wurtzite AlN with B on 16.7% of the cation sites, stress-free, one quasi-random Al40B8N48 cell, single domain by HSE06 (remark: the same calculation in r2SCAN+rVV10 missed its lab check) => piezoelectric constant d33 4.2 pm/V, piezoelectric constant d31 -1.7 pm/V, piezoelectric constant d15 -1.3 pm/V, piezoelectric constant d33,f of a clamped film (along c) 3.17 pm/V
amorphous gallium-zinc oxide (2:1 Ga:Zn), O atom (neighbours Ga at 1.86 Å (which has 4 O), Ga at 1.90 Å (5 O), Ga at 2.04 Å (5 O); 3.81 Å from the defect) at an O vacancy (charge 0; the missing O was bonded to 3 Ga; nearest metals Ga at 1.4 Å, Ga at 1.6 Å, Ga at 2.3 Å, Zn at 3.2 Å and Ga at 3.3 Å) by HSE06 ΔSCF on r2SCAN geometries (remark: not checked against measurements; a learned potential made the glass) => core-level O 1s binding-energy shift (relative to its element's mean in the defect-free film) -0.10 eV
otherwise clean Si(001)-(2×1) with the first atom dimerised to one Ga atom, reaction H* + H* → H2(g) (recombinative desorption) at neighbouring atoms of two dimers in one row (Si-H and Si-H), 2.36 nm² supercell by transition-state theory on rev-vdW-DF2//r2SCAN+rVV10 (remark: r2SCAN+rVV10 missed its lab check on barriers; a bare dimer is flat rather than buckled in some state) => log10 of the rate constant of crossing the barrier in s⁻¹ (400 °C) -0.5, log10 of the rate constant of crossing the barrier in s⁻¹ (600 °C) 2.9, log10 of the rate constant of crossing the barrier in s⁻¹ (800 °C) 5.0, log10 of the rate constant of crossing the barrier in s⁻¹ (1000 °C) 6.4
NH3 + F → NH2 + HF reaction with all species adsorbed on Ir(211) by RPBE//rev-vdW-DF2 (remark: not checked against measurements) => reaction energy (each species adsorbed separately) 0.20 eV
bare alpha-Al2O3 (0001), C atom (bonded to 2 H, N and C; one of 4 alike) of intact adsorbed SiH2(NEt2)2, coverage 0.73 × 10¹⁴ cm⁻² by r2SCAN on r2SCAN+rVV10 geometries (remark: partly dissociated, with a bond stretched by over 18%) => Bader charge of C (ground state) 0.30 e, Bader charge of C (with the core hole, counting its charge) -0.76 e, adsorbate's gain of Bader electrons with the core hole (which overstates the charge transfer) 0.11
gas-phase dissociative electron attachment e⁻ + AlH2(NEt2) → AlH2 + NEt2⁻ by CCSD(T)//ωB97X-D3(BJ) (remark: not checked against measurements) => thermochemical threshold energy at 0 K 3.35 eV
Al(C2H5)2(dmap) adsorbed on Al/Ni-terminated NiAl(110), dmap: 1-dimethylamino-2-propoxide by rev-vdW-DF2 => zero-point energy change on adsorption 0 eV, net Bader charge on the adsorbate -0.35 e, work function change on adsorption (one adsorbate per 1.64 nm²) -0.80 eV, highest harmonic wavenumber of the adsorbate 3059 cm-1
ruthenium monoaluminide (RuAl) (Pm-3m), unsupported (100) film with a thickness of 0.75 nm, made, ordered array of 5.6 nitrogen adatoms per nm² on the upper face of 5 atomic layers ending in aluminum on both sides by PBEsol on rescaled r2SCAN geometries (remark: this method missed its lab check on elements' work functions) => work function (mean of the top and bottom faces) 3.86 eV